Simulation summary

Calculations on zinc diffusion along the Σ5 (210)[001] symmetric tilt grain boundary in fcc rhodium with RPBE (remark: the same calculation in r2SCAN missed its lab check) yield an E_seg relative to the most stable bulk Rh site (negative = bound) of -0.24 eV.
Calculations on S hopping along the Rh/TiN coincidence interface (Rh(111) ∥ TiN(111), Ti-terminated) (commensurate 16:13 interface supercell, rotated 13.9°, TiN strained -0.4%/-0.4%) with PBEsol (remark: the same calculation in r2SCAN missed its lab check; an idealized interface) yield an E_seg relative to the most stable bulk Rh site (negative = bound) of -0.85 eV.